Calculated properties

r²SCAN+rVV10 gives the reaction N-H* + MoCl5 → N-MoCl4* + HCl at a full inhibitor layer of benzoic acid (bound by PhCOOH + NH2* → C7H5O2* + NH3; 4.3 per nm²), less one molecule per cell, on NH2/NH-terminated amorphous Si3N4 (4.3 NH2/nm², 4.3 NH/nm²) (A = 1.16 nm² per cell) (remark: one patch of a glass that a learned potential made; the slab has a lower form) a Bader charge of the reacting N atom at the transition state of -1.87 e, a Bader charge of the reacting H atom at the transition state of 0.41 e, a Bader charge of the reacting Mo atom at the transition state of 2.10 e and a Bader charge of the reacting Cl atom at the transition state of -0.45 e.